DFT results

We ran rev-vdW-DF2 on Hf(NEtMe)4 adsorbed on bare Ru(0001) (molecular adsorption, coverage 0.63 nm⁻²) and found that its shortest bond from adsorbate Hf to surface Ru is 2.85 Å.

We ran r2SCAN+rVV10 on the reaction MoOCl4 → MoOCl3* + Cl* on bare a-Al<sub>2</sub>O<sub>3</sub> (1.11 nm² surface unit cell) (remark: this method missed its lab check on barriers; one patch of a glass that a learned potential made; the adsorbed molecule has a nearly broken bond) and found that its activation barrier (from the adsorbed state) is 0.95 eV.

We ran rev-vdW-DF2 on a pseudomorphic Re film on Ti(0001) (remark: the same calculation in r2SCAN+rVV10 missed its lab check on wetting; the slab's magnetism may be an artefact) and found that its energy per atom to add monolayer 1 from the unstrained bulk metal (negative if it wets) is 0.25 eV, its energy per atom to add monolayer 2 from the unstrained bulk metal is 0.26 eV, its change in surface energy from the first monolayer, against the bulk metal is 0.55 J/m², its binding energy per atom of the first monolayer against free atoms (positive if bound) is 7.83 eV and its energy per atom to bury the first monolayer under the substrate's top layer is -0.60 eV.

When tricarbonyl(trimethylenemethane)ruthenium adsorbed on a full inhibitor layer of ethanol (bound by EtOH → C2H5O* + ½ H2; 6.7 per nm²) on clean (110) facet of W (1.48 nm² surface unit cell) is calculated with transition-state theory on optB88-vdW//r2SCAN+rVV10 (remark: not checked against measurements; with estimated vibrations), the log10 of the rate constant of molecular desorption in s⁻¹ (150 °C) is 12.6.

We ran r2SCAN+rVV10 on a C atom (in CO; bonded to O, and to N and Si of the surface) of reacted CO (turned into CH2NO (with NH2 from the slab, on Si)) on Si(100)-(2×1) with one NH<sub>2</sub> and one H coadsorbed on each dimer in a non-alternating arrangement along the row (adsorbed at an areal density of 0.85/nm²) (remark: other products may be lower) and found that its bond length C-O is 1.23 Å, its bond length C-N (to the surface) is 1.34 Å, its bond length C-Si (to the surface) is 1.94 Å and its height above the adsorbate-free surface's top heavy atom is 0.2 Å.

When the V_Sc–H complex in Al1 Sc1 (Pm-3m, No. 221) is calculated with r2SCAN meta-GGA (remark: not checked against measurements), the log10 of the vacancies per host atom needed to trap half of the H (100 °C) is -2.1, the log10 of the vacancies per host atom needed to trap half of the H (400 °C) is -1.5 and the log10 of the vacancies per host atom needed to trap half of the H (800 °C) is -1.2.

When a vacancy of Ga in zinc-blende GaP (F-43m) (charge -2, spin 1/2, about C3v symmetry, nucleus: P with 3 Ga at 2.32 to 2.34 Å, 3.64 Å from the atom with the most spin, mean of 3 alike) is calculated with DD-PBE0 on HSE06 geometries (remark: the isotropic part lacks core polarization), the isotropic ³¹P hyperfine coupling a is 64.0 MHz and the axial ³¹P hyperfine coupling b (A∥ = a + 2b) is 12.1 MHz.

We ran DD-RSH-CAM on a Ga substitutional on Hf (Ga<sub>Hf</sub>) in HfZrO<sub>4</sub> (HZO) (Cmmm, No. 65) (remark: this method missed its lab check on levels) and found that its emission width at 300 K (electron capture at charge 0) is 0.79 eV.